## cubic AlHfAu2 (Fm-3m, cubic), (100)-oriented surface, 2 Au termination above HfAl
DFT-r2SCAN results
vacuum work function: 4.88 eV